DFT results

With HSE06 with spin-orbit coupling, we obtain for chalcopyrite CuInTe2 an excess of the least direct gap over the band gap by HSE06 with spin-orbit coupling of 0.00 eV and a narrowing of HSE06's band gap by spin-orbit coupling of 0.25 eV.
Calculations on Sc3Sb2Se in P-3m1 with r2SCAN+rVV10 yield a net magnetic moment of 0.00 μB/atom.
With HSE06 hybrid DFT, we obtain for CdZn2Te2Se in Cmc21 a computed band gap of 2.01 eV.
Calculations on Hf3CP in Cmcm with r2SCAN meta-GGA yield a formation energy of -1.13 eV/atom.
With r2SCAN meta-GGA, we obtain for an O interstitial in Sc3Ge4 in Cmcm a binding energy of one added O atom of 3.49 eV, a volume that one added O atom takes up of 10.8 Å³ and a change of the cell's net moment with one O atom added of 0.00 μB.
Calculations on the (001) face of La4Sn5Si2 in P2/m with r2SCAN meta-GGA (remark: perhaps lowered by a distortion) yield a surface energy of 0.65 J/m2.
Calculations on Ni2Mn3O8 in R-3m with r2SCAN+U yield a formation energy of -1.65 eV/atom.
With HSE06 hybrid DFT, we obtain for BaTb2MgO5 in Pnma (remark: 4f levels left out) a computed least direct gap of 4.96 eV.
Calculations on Pa3Ge in Pm-3m with r2SCAN meta-GGA yield a volume of 22.4 Å³/atom.
With r2SCAN meta-GGA, we obtain for the (11-28) surface of CaZnGe in P63/mmc a work function of 3.80 eV.
Calculations on CdIn2GeN4 in Pmn21 with r2SCAN meta-GGA yield a formation energy of -0.10 eV/atom.
With r2SCAN meta-GGA, we obtain for CsHf2(PO4)3 in R-3c an elongation of the equilibrium shape of 1.16, a flatness of the equilibrium shape of 1, a share of the equilibrium shape on its main form of face of 88 %, a mean surface energy of the equilibrium shape of 0.84 J/m², a formation energy of a 5 nm particle of -2.888 eV per atom and a sphericity of the equilibrium shape of 0.84.
With r2SCAN meta-GGA, we obtain for the (100) face of Hg2CdSeS2 in Cmc21 an ionization energy of 5.37 eV.
With r2SCAN meta-GGA, we obtain for Cd8Se7S in F-43m an electronic permittivity by r2SCAN of 6.43.
Calculations on a neutral missing C atom in Mo5C2 in C2/c (in the carbon-rich limit) with r2SCAN meta-GGA yield a formation energy of 1.41 eV.
With r2SCAN, harmonic, we obtain for Ta2Al4C5 in R-3m a lowest optical phonon at Γ (negative if imaginary) by r2SCAN of 104 cm⁻¹, a highest phonon at Γ without the LO shift by r2SCAN of 843 cm⁻¹, a lowest phonon among the waves that double the cell (negative if imaginary) by r2SCAN of 42 cm⁻¹, a most imaginary phonon (negative, or 0 if there is none) by r2SCAN of 0 cm⁻¹, a top of the phonon spectrum by r2SCAN of 849 cm⁻¹ and a mean phonon frequency by r2SCAN of 443 cm⁻¹.
Calculations on Hf5ZrC6 in C2/m with r2SCAN meta-GGA yield a bulk modulus of 243 GPa.
With r2SCAN meta-GGA, we obtain for Ti5Nb in Cm a shear modulus of 44 GPa and a Young's modulus of 118 GPa.
With r2SCAN meta-GGA, we obtain for Cd2SnGeP4 in I-4 a formation energy of -0.17 eV/atom.
Calculations on the (041) face of ScZr2Ni in Cmcm (non-spin-polarized) with r2SCAN meta-GGA yield a work function of 3.49 eV.
With r2SCAN meta-GGA, we obtain for GdMn3V4O12 in Im-3 (remark: the magnetic order is undecided) a net magnetic moment of 0.65 μB/atom.
With r2SCAN+rVV10, we obtain for Na2SrO2 in P-3m1 a density of 3.70 g/cm³, an energy above competing phases of 17 meV/atom and a cohesive energy of 4.01 eV/atom.
Calculations on InOF in Pmn21 with HSE06 hybrid DFT yield a formation energy of -2.04 eV/atom.
Experiment gives Ag3SbS3 (R3c) a density of 5.8 g/cm³ (pyrargyrite, specific gravity, rounded). With r2SCAN meta-GGA, we obtain for pyrargyrite (Ag3SbS3) in R3c a density of 5.63 g/cm³, an energy above competing phases of 9 meV/atom and a cohesive energy of 3.07 eV/atom.